{"formula": "Mo1 Nb1", "sg": "Cmmm", "xc": "GGA-PBEsol", "N(E) within ~0.2 eV of EF [states/eV per atom]": 0.606, "average band velocity magnitude at EF [10⁵ m/s]": 7.880}
{"formula": "Au1 Cd1 Sb1", "sg": "F-43m", "xc": "PW91", "N(E) within ~0.2 eV of EF [states/eV per atom]": 0.306, "average band velocity magnitude at EF [10⁵ m/s]": 8.895}
{"formula": "NbO2", "sg": "I41/amd", "case": "+3% uniaxial strain along [001]", "xc": "LDA", "N(E) within ~0.2 eV of EF [states/eV per atom]": 0.253, "E_strain [meV atom⁻¹]": 8.508, "uniaxial stress (+ tensile, − compressive) [GPa]": 7.987}
{"formula": "La2 Ni1 S4", "sg": "I4/mmm", "case": "-3% uniaxial deformation along [001], cell otherwise fixed", "xc": "GGA-PBE", "N(E) within ~0.2 eV of EF [states/eV per atom]": 0.699, "DOS spin polarization near EF [%]": -52.33, "highest spin magnetic moment among all atomic sites [Bohr magnetons]": 0.703, "E_strain [meV atom⁻¹]": 6.991, "uniaxial stress (+ tensile, − compressive) [GPa]": -3.348}
{"formula": "Cu1 Mo1", "sg": "R-3m", "xc": "GGA-PBE", "N(E) within ~0.2 eV of EF [states/eV per atom]": 0.744, "average band velocity magnitude at EF [10⁵ m/s]": 5.784}
{"formula": "ordered Zr0.25Ti0.75Si", "sg": "Pm", "case": "uniaxial [100] strain of -3.6%", "xc": "PBE+D2", "N(E) within ~0.2 eV of EF [states/eV per atom]": 0.281}
{"formula": "1T-hafnium(IV) telluride", "xc": "LDA", "N(E) within ~0.2 eV of EF [states/eV per atom]": 0.316, "average band velocity magnitude at EF [10⁵ m/s]": 5.603}
{"formula": "Au2 Cu1 In1 Sn4", "sg": "P2/m", "xc": "r²SCAN", "N(E) within ~0.2 eV of EF [states/eV per atom]": 0.393}
{"formula": "Cu1 Ga1 Ni2", "sg": "Fm-3m", "case": "with the lattice vectors of TiNi2Cu", "xc": "GGA-PBEsol", "N(E) within ~0.2 eV of EF [states/eV per atom]": 0.603, "average band velocity magnitude at EF [10⁵ m/s]": 4.765, "highest spin magnetic moment among all atomic sites [Bohr magnetons]": 0.000}
{"formula": "γ-titanium monohydride", "sg": "P42/mmc", "case": "under 10 GPa", "xc": "MS2", "N(E) within ~0.2 eV of EF [states/eV per atom]": 0.471, "average band velocity magnitude at EF [10⁵ m/s]": 2.935}
{"formula": "Ge1 Ni3 Pt1 Si3", "sg": "Pm", "xc": "GGA-PBEsol", "N(E) within ~0.2 eV of EF [states/eV per atom]": 0.307}
{"formula": "C1 Si1 Ta1 Zr1", "sg": "R3m", "xc": "PW91", "N(E) within ~0.2 eV of EF [states/eV per atom]": 0.640, "average band velocity magnitude at EF [10⁵ m/s]": 4.013}